First-principles data

When LaCuGa2 in Cmmm, no. 65 is calculated with DFT (r2SCAN), the total magnetic moment per atom is 0.00 μB per atom.
We ran DFT (r2SCAN) on chrysoberyl (BeAl2O4) and found that its ion-clamped dielectric constant (r²SCAN) is 2.99.
When a Cl interstitial in BaGdO2 in R-3m, no. 166 is calculated with DFT (r2SCAN), the change in total magnetic moment of the cell on adding one Cl atom is 0.00 Bohr magnetons.
We ran r2SCANh on Ga35AlN36 in P3m1, no. 156 and found that its heat of formation is -0.70 eV/atom.
We ran DFT (r2SCAN) on the Ru7IrO16(114) surface in Immm, no. 71 and found that its work function Φ is 5.32 eV.
When Ba2Y(BO3)2Cl in P21/m, no. 11 is calculated with DFT (r2SCAN), the shear modulus G is 32 GPa and the Young's modulus is 85 GPa.
When the (301) surface of CrRh4Pt4 in I4/mmm is calculated with RPBE, the E_ad of H using RPBE is -0.47 eV, the RPBE adsorption energy of CO is -1.795 eV and the E_ads(H) − E_ads(CO) (RPBE) is 1.32 eV.
When a neutral vacancy on the Tl sublattice in HoTl in Pm-3m, no. 221 is calculated with DFT (r2SCAN) (remark: 4f moments left out), the vacancy-induced change in total magnetic moment is 0.00 Bohr magnetons.
We ran HSEsol on HgCdOSe in Pca21 and found that its heat of formation is -0.58 eV/atom.
When Ta2N in P-3m1, no. 164 is calculated with DFT (r2SCAN), the cell volume per atom is 13.3 Å3/atom.
When the Fe6NiGaN2(311) surface in Fm-3m, no. 225 is calculated with DFT (r2SCAN), the surface energy per unit area is 1.73 J/m^2.
When NaRh4As12 in Im-3, no. 204 is calculated with r2SCAN+rVV10, the total magnetic moment per atom is 0.00 μB per atom.
We ran DFT (r2SCAN) on BaFe2Al9 in P6/mmm, no. 191 and found that its total magnetic moment per atom is 0.00 μB per atom.
When the Cu2MoO4(110) surface in Fddd, no. 70 is calculated with r2SCAN+U (remark: perhaps lowered by a distortion), the surface energy per unit area is 0.31 J/m^2.
When MgGa(HAsO4)(AsO4)·2H2O in P21 is calculated with r2SCAN+rVV10, the cell volume per atom is 10.4 Å3/atom.
We ran hybrid DFT (HSE06) on CuCdAlTe3 in Cm and found that its calculated E_g is 1.47 eV.
We ran r2SCAN+rVV10 on La2Ni7Al3 in P2/m and found that its shear modulus G is 54 GPa and its Young's modulus is 142 GPa.
We ran DFT (r2SCAN) on chromium dissolved at low concentration in ZrTi2C2 in R-3m, no. 166 and found that its solution energy of Cr relative to its pure element is 1.18 eV, its Cr solution enthalpy at saturation is 1.18 eV and its change in supercell volume due to one Cr atom is -2.6 Å^3.
We ran DFT (r2SCAN) on CdSiP2 in P-4m2, no. 115 and found that its total magnetic moment per atom is 0.00 μB per atom.
When the (100) surface of antiperovskite Ba3SnO in Pm-3m is calculated with r2SCAN+rVV10, the surface energy per unit area is 0.77 J/m^2.
We ran r2SCAN+rVV10, against HSE06's band edges on a Bi substitutional on Te in zinc-blende MgTe and found that its donor energy level below the bottom of the conduction band is 2.79 eV, its acceptor CTL w.r.t. VBM is 1.45 eV and its ionisation energy of the defect's deepest level with respect to the closer band edge is 1.45 eV.
When BiCoO3 in Pnma, no. 62 is calculated with r2SCAN+rVV10, the particle elongation (Gibbs–Wulff construction) is 1, the flatness of the equilibrium crystal habit is 1.22, the area fraction of the dominant facet family in the Wulff shape is 40 %, the Wulff-averaged surface energy is 1.32 J/m^2, the formation energy of a 5 nm nanoparticle is -1.170 eV/atom and the particle sphericity from the Wulff construction is 0.927.
We ran r2SCAN+rVV10 on Ni4HgSb12 in Im-3, no. 204 and found that its cell volume per atom is 22.9 Å3/atom.
We ran DFT (r2SCAN) on GdLu3S6 in P21/m and found that its heat of formation is -2.33 eV/atom.